Calculated properties

Formula & System & Functional & Remark & Result \\
\hline
an extra C atom in amorphous Ir45Ta55 & in one cell, at the most stable site, with nearby atoms Ta 2.16, Ta 2.17, Ta 2.17, Ta 2.18, Ta 2.21, Ta 2.22 Å away, without zero-point energy & r2SCAN & not checked against measurements; a learned potential made the glass & solution energy at the most stable site per atom, relative to diamond -1.80 eV \\
an extra F atom in amorphous W36Si14N50 & in one cell, at the most stable site, with nearby atoms Si 1.62, Si 2.47, N 2.53 Å away, without zero-point energy & PBEsol on rescaled r2SCAN geometries & not checked against measurements; the glass itself settled at a site, which makes this unsure; a most stable site has a host atom moved to another place, and a lower one may have been missed; a learned potential made the glass & energy of solution per solute atom at the most favorable site with respect to gas-phase F$_{2}$ -4.17 eV \\
excess boron atom in a-Ru$_{50}$Ta$_{50}$ & in one cell, at the most stable site, with nearby atoms Ru 2.08, Ru 2.14, Ru 2.18, Ta 2.31, Ru 2.50, Ta 2.59, Ta 2.61, Ta 2.67 Å away, without zero-point energy & r2SCAN & not checked against measurements; a learned potential made the glass & dissolution energy at the most stable site, per atom, with α-rhombohedral B as reference -1.32 eV \\
excess boron atom in a-Ti$_{42}$Si$_{8}$N$_{50}$ & in one cell, at the most stable site, with nearby atoms N 1.43, N 1.46, Si 2.06, Ti 2.39, Ti 2.76 Å away, without zero-point energy & r2SCAN & not checked against measurements; a most stable site has a host atom moved to another place, and a lower one may have been missed; a learned potential made the glass & dissolution energy at the most stable site, per atom, with α-rhombohedral B as reference -0.72 eV \\
excess carbon atom in a-Ti$_{42}$Si$_{8}$N$_{50}$ & averaged over supercells, no ZPE correction & RPBE on rescaled r2SCAN geometries & not checked against measurements; a most stable site has a host atom moved to another place, and a lower one may have been missed; a learned potential made the glass & solution energy at the most stable site per atom, relative to diamond -0.40 eV \\
excess sulfur atom in a-WN & in one cell, at the most stable site, with nearby atoms W 2.50, W 2.52, W 2.53, W 2.59, N 2.63, W 2.65, N 2.70, W 2.77, N 2.80 Å away, without zero-point energy & r2SCAN & not checked against measurements; a learned potential made the glass & incorporation energy per atom at the most stable site (triplet S$_{2}$ gas reference) -1.05 eV \\
excess carbon atom in a-Ta$_{4}$N & single cell, most stable site, Ta neighbors at 2.16, 2.18, 2.19, 2.22, 2.25, 2.28 Å, ZPE not included & r2SCAN & not checked against measurements; a cell of the glass isn't fully settled; a most stable site has a host atom moved to another place, and a lower one may have been missed; a learned potential made the glass & solution energy at the most stable site per atom, relative to diamond -1.62 eV \\
an extra O atom in amorphous Cu50Ta50 & mean over cells, without zero-point energy & PBEsol on rescaled r2SCAN geometries & not checked against measurements; the glass itself settled at a site, which makes this unsure; a most stable site has a host atom moved to another place, and a lower one may have been missed; a learned potential made the glass & incorporation energy per atom at the most stable site (triplet O$_{2}$ gas reference) -4.07 eV \\
excess fluorine atom in a-W$_{64}$B$_{20}$N$_{16}$ & one simulation cell, energetically preferred site, three W atoms at 2.08, 2.18 and 2.30 Å, ZPE neglected & RPBE on rescaled r2SCAN geometries & not checked against measurements; a most stable site has a host atom moved to another place, and a lower one may have been missed; a learned potential made the glass & energy of solution per solute atom at the most favorable site with respect to gas-phase F$_{2}$ -1.38 eV \\